Computed values

unterminated wurtzite-phase ZnO(10-10), recoil ejection of O from the surface, kick 25° from the outward normal at a random open azimuth to the outermost O, which has 3 O-Zn bonds to the surface, 1.34 nm² cell at 0 K | HSE06 on r2SCAN geometries (remark: not checked against measurements) | energy to remove a neutral O atom to infinity without relaxation: 6.00 eV
F/Al(110) at a coverage of 2.2 atoms/nm², recoil ejection of AlF from the surface, whole AlF group kicked along the outward surface normal, 7 Al–Al bonds to the surface, group's Al atom 1.67 Å below the topmost atom, 0.90 nm² cell, 0 K | r²SCAN (remark: this method missed its lab check on differences between elements' cohesive energies) | E_removal (neutral AlF to infinite separation, unrelaxed): 2.26 eV
amorphous HfO₂ with 6.7 OH per nm², then with OH replaced by Br at 6.7 per nm², recoil ejection of HfBr2 from the surface, HfBr₂ pushed outward along the surface normal as a whole, 2 Hf-O and 1 Hf-Br bonds to the substrate, Hf 2.07 Å under the highest atom, 1.19 nm² surface cell, 0 K | HSE06 on r2SCAN geometries (remark: not checked against measurements; may be of another electronic state than r2SCAN's; a learned potential made the glass) | E_removal (neutral HfBr₂ to infinite separation, unrelaxed): 11.54 eV
initially bare Mo(110), then modified (added H: 3.6 per nm²), recoil ejection of MoH from the surface, kick along the outward normal to the group MoH as a whole with ligands that it shared with its neighbours, which has 10 Mo-Mo and 2 H-Mo bonds to the surface and whose Mo lies 1.07 Å below the highest atom, 0.84 nm² cell at 0 K | r2SCAN+rVV10 on r2SCAN geometries (remark: the same calculation in r2SCAN missed its lab check on differences between elements' cohesive energies) | E_removal (neutral MoH to infinite separation, unrelaxed): 9.03 eV
I-modified (100) Si (2×1 reconstruction, starting termination of one H per dimer atom, 0.8 I-for-H substitutions per nm²), recoil ejection of I from the surface, primary knock-on atom I in the topmost position, 1 I–Si bond to the slab, directed along the normal toward vacuum, 1.18 nm² cell, 0 K | PBEsol on r2SCAN geometries (remark: the same calculation in r2SCAN missed its lab check on differences between elements' cohesive energies) | energy to remove a neutral I atom to infinity without relaxation: 3.30 eV
initially bare MgO(100), with O replaced by 2 Cl at 2.8 per nm², recoil ejection of Mg from the surface, Mg kicked along the outward surface normal, bonded by 1 Mg-O and 3 Mg-Cl bonds, 0.40 Å beneath the topmost atom, 1.41 nm² supercell, T = 0 K | r²SCAN (remark: not checked against measurements) | energy to remove a neutral Mg atom to infinity without relaxation: 9.84 eV
initially bare Cu(111), then modified (added O: 13.7 per nm²), recoil ejection of Cu from the surface, kick along the outward normal to the Cu atom, which has 4 Cu-Cu and 2 Cu-O bonds to the surface and lies 0.93 Å below the highest atom, 0.66 nm² cell at 0 K | RPBE on r2SCAN geometries (remark: the same calculation in r2SCAN missed its lab check on differences between elements' cohesive energies; may be of another electronic state than r2SCAN's) | energy to remove a neutral Cu atom to infinity without relaxation: 3.67 eV
Si0.5Ge0.5(100)-(2×1), with one H on each dimer atom, then modified (added HF: 2.4 per nm²), recoil ejection of H from the surface, kick along the outward normal to the H atom, which has 1 H-Ge bond to the surface and lies 1.66 Å below the highest atom, 1.22 nm² cell at 0 K | r2SCAN+rVV10 on r2SCAN geometries (remark: not checked against measurements) | energy to remove a neutral H atom to infinity without relaxation: 3.20 eV
α-Al₂O₃(0001) (initially bare) modified by replacing O with 2 F, 5.1 nm⁻², recoil ejection of AlF from the surface, AlF pushed outward along the surface normal as a whole, 2 Al-O and 2 Al-F bonds to the substrate, Al 1.15 Å under the highest atom, 1.37 nm² surface cell, 0 K | r²SCAN (remark: not checked against measurements) | E_removal (neutral AlF to infinite separation, unrelaxed): 11.63 eV
monolayer of MoS2, then modified (S replaced by 2 O: 2.9 per nm²), recoil ejection of O from the surface, primary knock-on atom O in the topmost position, 1 O–Mo bond to the slab, directed along the normal toward vacuum, 1.40 nm² cell, 0 K | PBEsol on r2SCAN geometries (remark: not checked against measurements) | energy to remove a neutral O atom to infinity without relaxation: 7.33 eV
bare tetragonal SrTiO3(001), TiO2-ended, recoil ejection of O from the surface, kick along the outward normal to the O atom, which has 2 O-Sr and 2 O-Ti bonds to the surface and is outermost, 1.21 nm² cell at 0 K | r2SCAN+rVV10 on r2SCAN geometries (remark: not checked against measurements) | energy to remove a neutral O atom to infinity without relaxation: 8.91 eV
pristine Pt(111), recoil ejection of Pt from the surface, Pt given momentum along the outward surface normal, 9 Pt-Pt bonds to the rest of the surface, no atom above it, 0.80 nm² cell, 0 K | RPBE on r2SCAN geometries (remark: the same calculation in r2SCAN missed its lab check on differences between elements' cohesive energies) | energy to remove a neutral Pt atom to infinity without relaxation: 5.87 eV
initially bare diamond(100), with symmetric dimers (2×1), then modified (added F: 15.8 per nm²), recoil ejection of F from the surface, primary knock-on atom F in the topmost position, 1 F–C bond to the slab, directed along the normal toward vacuum, 1.01 nm² cell, 0 K | r2SCAN+rVV10 on r2SCAN geometries (remark: the same calculation in r2SCAN missed its lab check on differences between elements' cohesive energies) | energy to remove a neutral F atom to infinity without relaxation: 4.84 eV
initially bare Ge(100), with buckled dimers (p(2×2)), then modified (added O: 0.8 per nm²), recoil ejection of Ge from the surface, kick along the outward normal to the Ge atom, which has 2 Ge-Ge and 1 Ge-O bonds to the surface and lies 0.07 Å below the highest atom, 1.28 nm² cell at 0 K | r2SCAN+rVV10 on r2SCAN geometries (remark: the same calculation in r2SCAN missed its lab check on differences between elements' cohesive energies) | energy to remove a neutral Ge atom to infinity without relaxation: 5.91 eV
bare TiN(111), ending in Ti, recoil ejection of N from the surface, kick along the outward normal to the N atom, which has 6 N-Ti bonds to the surface and lies 1.14 Å below the highest atom, 0.93 nm² cell at 0 K | r2SCAN+rVV10 on r2SCAN geometries (remark: not checked against measurements; r2SCAN probably overstates the slab's magnetism) | energy to remove a neutral N atom to infinity without relaxation: 8.84 eV
α-quartz SiO₂(0001) with 9.7 nm⁻² of geminal silanols and 4.2 nm⁻² of added HCl, recoil ejection of HCl from the surface, HCl kicked as a whole along the outward surface normal, no covalent bonds to the surface, H 0.93 Å below the highest atom, 1.44 nm² cell, 0 K | r²SCAN (remark: not checked against measurements) | E_removal (neutral HCl to infinite separation, unrelaxed): 0.33 eV
fluorinated bixbyite Y2O3(111), with 9.3 F per nm², recoil ejection of O from the surface, outward normal impulse on the oxygen atom, bound to the surface via 3 yttrium neighbors and recessed 0.35 Å from the highest atom, 1.94 nm² simulation cell at 0 K | PBEsol on r2SCAN geometries (remark: not checked against measurements) | energy to remove a neutral O atom to infinity without relaxation: 10.24 eV
fluorinated (-111) facet of m-ZrO₂ carrying 18.0 F per nm², recoil ejection of F from the surface, outward normal impulse on the fluorine atom, bound to the surface via 2 zirconium neighbors and recessed 0.86 Å from the highest atom, 1.33 nm² simulation cell at 0 K | r2SCAN+rVV10 on r2SCAN geometries (remark: not checked against measurements) | energy to remove a neutral F atom to infinity without relaxation: 6.97 eV
OH-terminated a-InGaZnO₄, reconstructed, then dosed with HCl at 0.9 nm⁻², recoil ejection of Cl from the surface, primary knock-on atom Cl in the topmost position, 1 Cl–In bond to the slab, directed along the normal toward vacuum, 1.16 nm² cell, 0 K | r²SCAN (remark: not checked against measurements; a learned potential made the glass) | energy to remove a neutral Cl atom to infinity without relaxation: 4.24 eV
GaN(0001) carrying 3 Cl per 4 outermost Ga, recoil ejection of Cl from the surface, outward normal impulse on the chlorine atom, bound to the surface via 2 gallium neighbors and recessed 0.24 Å from the highest atom, 1.05 nm² simulation cell at 0 K | r2SCAN+rVV10 on r2SCAN geometries (remark: not checked against measurements) | energy to remove a neutral Cl atom to infinity without relaxation: 4.54 eV
H/W(110) at a coverage of 7.1 atoms/nm², recoil ejection of H from the surface, momentum imparted along the outward normal to the topmost atom, H, held to the surface by 3 H-W bonds, 0.85 nm² surface cell at 0 K | r²SCAN (remark: this method missed its lab check on differences between elements' cohesive energies) | energy to remove a neutral H atom to infinity without relaxation: 3.14 eV
fluorinated bixbyite In2O3(111), with 3.4 bridging F per nm², recoil ejection of InF from the surface, kick along the outward normal to the group InF as a whole with ligands that it shared with its neighbours, which has 3 In-O, 2 In-F and 2 F-In bonds to the surface and whose In lies 1.50 Å below the highest atom, 1.78 nm² cell at 0 K | r²SCAN (remark: not checked against measurements) | E_removal (neutral InF to infinite separation, unrelaxed): 9.99 eV
initially bare cubic TaN(100), then modified (N replaced by O: 5.2 per nm²), recoil ejection of O from the surface, momentum imparted along the outward normal to the topmost atom, O, held to the surface by 2 O-Ta bonds, 0.77 nm² surface cell at 0 K | r²SCAN (remark: not checked against measurements; r2SCAN probably overstates the slab's magnetism) | energy to remove a neutral O atom to infinity without relaxation: 8.25 eV
rearranged form of fluorinated β-Ga2O3(010), with terminal F and bridging F, recoil ejection of O from the surface, kick 50° from the outward normal at a random open azimuth to the O atom, which has 3 O-Ga bonds to the surface and lies 1.75 Å below the highest atom, 1.37 nm² cell at 0 K | HSE06 on r2SCAN geometries (remark: not checked against measurements) | energy to remove a neutral O atom to infinity without relaxation: 7.76 eV